According to r2SCAN+rVV10 with HSE06 band edges, a Pd(100) (Fm-3m)/Y2GeO5(20-1) (C2/c) stack (remark: this method failed a lab check: a barrier's change between two metals on one substrate) has an electron barrier height of 2.51 eV and a hole barrier height of 3.35 eV.

According to r2SCAN+rVV10, the ZnP2(001) (P43212)/TaON(100) (P21/c) interface has an ideal work of separation (W_sep) of 1.10 J/m2, a shortest nearest-neighbor distance across the interface of 2.00 angstrom and an interfacial dipole shift of -0.583 eV.